Calculated properties

monoclinic CuPtAg4 [C2/m, No. 12] | PET-MAD-S 1.6 (machine-learned potential) | atomic volume 16.1 Å^3/atom
orthorhombic Lu4Se3O4 [Amm2, No. 38] | MACE-MPA-0 (machine-learned potential) | lowest zone-center optical phonon frequency (negative if imaginary) 26.73 cm-1
rhombohedral Cd4HgSTe4 [R3m, No. 160] | Stillinger-Weber (force field) | G_H 21.03 GPa | E_Hill 54.71 GPa | elastic modulus C11 76.08 GPa | elastic modulus C12 31.89 GPa | elastic modulus C13 29.19 GPa | elastic modulus C33 79.78 GPa
tetragonal BaLaTe2 [P4/mmm, No. 123] | MACE-MPA-0 (machine-learned potential) | elastic modulus C44 14.55 GPa | ν_VRH 0.266 | longitudinal acoustic velocity (polycrystalline average) 3.575 km s⁻¹ | v_t (polycrystal) 2.018 km s⁻¹ | elastic-constant Debye temperature T_D 198.2 K
tetragonal WGaAl2 [I4/mmm, No. 139] | HSE06 | ΔE_f -0.04 eV atom⁻¹
hexagonal Hf6NiGe2 [P-62m, No. 189], ε_[0001] = -1%, uniaxial | PBEsol | DOS near E_F (about ±0.2 eV) 0.843 states/eV per atom | E_strain 0.583 meV atom⁻¹ | uniaxial stress (tension positive) -1.034 GPa
monoclinic Be3CdTe4 [Cm, No. 8] | LDA | hole conductivity effective mass (directional harmonic mean) 0.349 m₀ | ΔE_mix vs. P63mc CdTe and P63mc BeTe 59.63 meV atom⁻¹
CdAl4P4Se [R3m] | LDA | hole conductivity effective mass (directional harmonic mean) 0.425 m₀
Pt3Al [Fm-3m] | PET-OMat-S (machine-learned potential) (remark: without LO-TO splitting) | maximum zone-center phonon frequency (no LO-TO splitting) 197 cm-1
orthorhombic WGa2 [Cmcm, No. 63] | r2SCAN | lowest zone-center optical phonon frequency (negative if imaginary) 103.0 cm-1
tetragonal TaAg2Cu3 [P4mm, No. 99], at 8 gigapascals | PET-MAD-S 1.6 (machine-learned potential) (remark: without LO-TO splitting) | maximum zone-center phonon frequency (no LO-TO splitting) 245 cm-1
orthorhombic KHg2AlS4 [I222, No. 23], at 1 gigapascals | r2SCAN | lowest zone-center optical phonon frequency (negative if imaginary) 40.45 cm-1 | mean high-frequency relative permittivity 5.167 | long-wavelength refractive index n_∞ averaged over polarisation directions 2.273
LiHgBiF6 [P3], -0.5% uniaxial strain along [0001] | r2SCAN | atomic volume 12.2 Å^3/atom
orthorhombic Al2SSe2 [Imm2, No. 44] | PBEsol | hole conductivity effective mass (directional harmonic mean) 1.157 m₀ | G_H 20.20 GPa | E_Hill 49.75 GPa | ν_VRH 0.232 | longitudinal acoustic velocity (polycrystalline average) 4.109 km s⁻¹
LiTaF6 [Fm-3m] | PBEsol | lowest zone-center optical phonon frequency (negative if imaginary) 13.19 cm-1 | mean high-frequency relative permittivity 2.047 | long-wavelength refractive index n_∞ averaged over polarisation directions 1.431 | birefringence Δn (n_e − n_o) 0.000
rhombohedral Cd4MgS3Te2 [R3m, No. 160] | TASK | conduction-band effective mass 0.21 m₀